DFT results

We ran PBEsol+SOC on NiIr2 intermetallic [No. 71] and found that its phonon cutoff energy is 31 meV.
When B2 HfRu [No. 221] is calculated with r2SCAN, the phonon cutoff energy is 28 meV.
When Hf2TlC MAX phase is calculated with r2SCAN, the phonon cutoff energy is 76 meV.
We ran r2SCAN on HfTaN (hafnium tantalum nitride) [No. 129] and found that its phonon cutoff energy is 73 meV.